Calculations on an O atom (bonded to 2 Ga and 1 Zn; 2.58 Å from the defect) at an O vacancy (charge +2; the missing O was bonded to 2 In, 1 Ga and 1 Zn; nearest metals In at 2.3 Å, Zn at 2.5 Å, In at 3.0 Å, Ga at 3.3 Å and Ga at 3.4 Å) in amorphous InGaZnO4 (cooled at 270 K/ps) with HSE06 on r2SCAN geometries (remark: such values missed their lab check; a learned potential made the glass; includes a lasting rearrangement of the glass) yield a ¹⁷O quadrupolar coupling constant C_Q of 5.52 MHz.